Calculated properties

compound & symmetry & case & functional & remark & result \\
\hline
amorphous In-Ga-Zn oxide (In:Ga:Zn = 2:1:1) & - & H atom (neighbours Ga at 1.57 Å (which has 3 O), Ga at 1.99 Å (4 O); nearest O at 2.46 and 2.49 Å) at an O vacancy with one H 2.4 Å away (charge 0; as H on metal; the missing O was bonded to 1 In and 2 Ga; the metals nearest to the vacant site are In at 1.8 Å, In at 2.4 Å, Ga at 2.6 Å, Zn at 3.0 Å and Ga at 3.5 Å) & HSE06 on r2SCAN geometries & not checked against measurements; a learned potential made the glass; this form is never the stable one in HSE06 & ¹H Fermi contact hyperfine coupling 37 MHz; ¹H hyperfine coupling tensor principal component (smallest in magnitude) 33.0 MHz; ¹H hyperfine interaction along the principal axis of second-strongest coupling 34.4 MHz; principal value of A(¹H) with the largest magnitude 43.5 MHz \\
gaseous HfCl3(StBu) & - & name: (tert-butanethiolato)trichlorohafnium & binary-encounter-Bethe (BEB) theory on G0W0 levels//ωB97X-D3(BJ) & not checked against measurements & electron-impact ionisation rate coefficient for Maxwellian electrons at kT = 2 eV 6.3e-16 m³/s; electron-impact ionisation rate coefficient for Maxwellian electrons at kT = 3 eV 5.7e-15 m³/s; electron-impact ionisation rate coefficient for Maxwellian electrons at kT = 5 eV 4e-14 m³/s; electron-impact ionisation rate coefficient for Maxwellian electrons at kT = 10 eV 2.1e-13 m³/s \\
bare GaAs(110) with an in-plane strain of −1.5% & - & reaction Ga(CH3)3(g) → Ga(CH3)2* + CH3* (dissociative adsorption; Ga(CH3)2 goes to the As atom and CH3 to the Ga atom) at two bonded surface atoms (bare Ga and bare As), 1.31 nm² simulation cell & r2SCAN+rVV10 & - & length of the newly formed Ga-As bond in the product 2.43 Å; length of the newly formed C-Ga bond in the product 1.97 Å \\
hexagonal GaN & - & O$_\text{N}$–Zn$_\text{Ga}$ complex, energetically preferred configuration in each charge state & DD-r2SCAN & not checked against measurements & V$_{rel}$ (q = 0) 1.5 Å³; biaxial strain coefficient of the formation energy, (001) plane, tensile strain positive, charge state q = 0 -35 meV/%; lowest slope of formation energy vs. tensile strain among defect orientations, uniaxial stress along [100], charge 0 -13 meV/%; rate of change of the formation energy with uniaxial-stress tensile strain along [100], q = 0, highest value over orientations -9 meV/% \\
amorphous InGaZnO4 with 6.9 OH per nm² & - & band of the Ga-O stretch of OH bonded to Ga (mixed with the bend of OH bonded to two Zn; the lower in wavenumber of 2 such; 2 modes per cell) at the reacting site before the step O-H* + WF6 → O-WF5* + HF, 1.2 nm² cell & DFT (PBEsol) & not checked against measurements; one small patch, and a learned potential made the glass & infrared band strength per cell for out-of-plane polarisation 31 km/mol \\
silicon-rich a-SiN:H ([H] = 13 at.%, cell composition Si$_{52}$N$_{56}$H$_{16}$) & - & one He atom, at one cell's bottleneck, in a ring of 6 Si and 4 N atoms, centred 1.85 Å from the nearest atom of the undisturbed glass, closest contact He to N 2.12 Å & transition-state theory on r2SCAN+rVV10 & not checked against measurements; the glass is a bond-switching model; uncertain by an order of magnitude or more; a real film may be far more permeable & log10 permeability coefficient (mol m⁻¹ s⁻¹ Pa⁻¹) for that cell at 25 °C, dilute gas -33.9; log10 permeability coefficient (mol m⁻¹ s⁻¹ Pa⁻¹) for that cell at 200 °C, dilute gas -26.2; log10 permeability coefficient (mol m⁻¹ s⁻¹ Pa⁻¹) for that cell at 400 °C, dilute gas -22.3 \\
Pt substituting for one Si atom at a depth of 5.1 Å in Si/Ti-terminated Ti$_{5}$Si$_{3}$(0001) & - & - & BEEF-vdW on rescaled rev-vdW-DF2 geometries & the same calculation in rev-vdW-DF2 missed its lab check on pure metals & substitution energy of Pt for Si relative to bulk Pt and bulk Si 0.64 eV \\
a-In-Ga-O (cation ratio In:Ga = 1:2) & - & O atom (bonded to 1 In and 2 Ga; 3.03 Å from the defect) at interstitial H (charge -1; as H on metal; nearest metals Ga at 1.7 Å, In at 1.9 Å, Ga at 3.1 Å, Ga at 3.2 Å and In at 3.2 Å) & r2SCAN meta-GGA & such values missed their lab check; a learned potential made the glass; usually not the lowest form at this charge; includes a lasting rearrangement of the glass & ¹⁷O C_Q 4.39 MHz; η$_{Q}$ 0.80 \\
monoclinic Ga$_{2}$O$_{3}$ & - & Fe$_\text{Ga}$–Zn$_\text{Ga}$ complex, charge -1, spin 5/2, on the Ga site with 4 O at a mean 1.84 Å and the Ga site with 6 O at a mean 2.00 Å, about C1 symmetry, nucleus: O with 3 Ga at 1.86 to 2.08 Å and 1 Fe at 2.07 Å, 2.07 Å from the atom with the most spin & r2SCAN on HSE06 geometries & in a test radical the isotropic part was over 25% off the all-electron value & isotropic hyperfine interaction with the oxygen-17 nucleus -11.3 MHz; ¹⁷O dipolar hyperfine coupling T (A∥ = a$_{iso}$ + 2T) -3.06 MHz \\
4H-SiC & P63mc & N on C's site next to Si on C's site, 4H polytype, charge +1, on the C site with 4 Si at 1.89 Å and the C site with 4 Si at 1.88 to 1.90 Å, atom: Si with 4 Si at 2.14 to 2.16 Å, part of the defect & HSE06 ΔSCF on r2SCAN geometries & such values missed their lab check; the frozen core may make Si's shifts 10 to 20% too large & ΔE$_{B}$(Si 2p) relative to the perfect-crystal Si site average -2.64 eV \\
reconstructed clean m-HfO$_{2}$(001) surface, subsequently with S substituted for O at 0.9 nm⁻² & - & recoil ejection of S from the surface, T = 0 K, cell area A = 1.06 nm², outward recoil ⊥ surface, outermost S bound to 3 substrate Hf atoms & r2SCAN molecular dynamics & not checked against measurements & estimated outward kinetic energy E$_{k}$ retained by the sulfur atom after ejection by a recoil of 8.566 eV 0.31 eV; estimated outward kinetic energy E$_{k}$ retained by the sulfur atom after ejection by a recoil of 11.19 eV 3.07 eV \\
ZrCp(NMe2)3 adsorbed on W(110), with half a layer of O in threefold hollows (2×1) & - & undissociated, 0.88 molecules/nm² & vdW-DF2 & at best metastable, as a reacted form is lower in r2SCAN+rVV10 & shortest Zr-O bond length between adsorbate and surface 2.29 Å \\
Ti(OiPr)4 adsorbed on Ge(100)-(2×1), with one Cl on each dimer atom & - & undissociated, 0.39 molecules/nm² & ωB97M-V//r2SCAN+rVV10 & not checked against measurements & binding energy to the surface (negative if bound) -0.82 eV \\
amorphous Ga-Zn oxide (Ga:Zn = 5:1) & - & O atom (neighbours Ga at 1.81 Å (which has 4 O), Ga at 1.93 Å (5 O), Zn at 1.97 Å (4 O); 2.85 Å from the defect) at an O vacancy (charge +2; the missing O was bonded to 2 Ga and 1 Zn; nearest metals Ga at 1.6 Å, Ga at 2.4 Å, Zn at 2.8 Å, Ga at 3.4 Å and Ga at 3.6 Å) & LAK on r2SCAN geometries & such values missed their lab check; a learned potential made the glass & ¹⁷O C_Q 5.97 MHz; η$_{Q}$ 0.09 \\
ordered Hf$_{0.5}$Zr$_{0.5}$O$_{2}$ & Pc, #7 & Al$_\text{Zr}$–Y$_\text{Zr}$ complex, atomically ordered alloy, global-minimum geometry for each charge state q & r2SCAN meta-GGA & not checked against measurements & P$_{min}$ (q = 0), lowest principal value of the elastic dipole tensor P$_{ij}$ (P > 0 for expansion) 3.5 eV; intermediate eigenvalue of the elastic dipole tensor in charge state 0 (positive for lattice expansion) 5.6 eV; highest principal component of the elastic dipole tensor, P$_{max}$ (charge state 0, positive for expansion of the host) 14.4 eV \\
wurtzite AlN & P6$_{3}$mc, #186 & Si$_\text{Al}$–Ti$_\text{Al}$ complex, charge 0, spin 1, about C1 symmetry, nucleus: N with 3 Al at 1.84 to 1.85 Å and 1 Ti at 2.18 Å, 2.18 Å from the atom with the most spin & HSE06 hybrid DFT & - & isotropic hyperfine parameter A$_{iso}$ of ¹⁴N -2.48 MHz; ¹⁴N dipolar HFCC A$_{dip}$ (A∥ = A$_{iso}$ + 2A_dip) 0.25 MHz; quadrupolar coupling constant C$_{Q}$ for nitrogen-14 -0.28 MHz; quadrupolar asymmetry parameter η$_{Q}$ 0.56; spin density integrated over the atom's Voronoi cell 0.039 electrons; s-orbital spin population in the atom's PAW sphere -0.002 electrons \\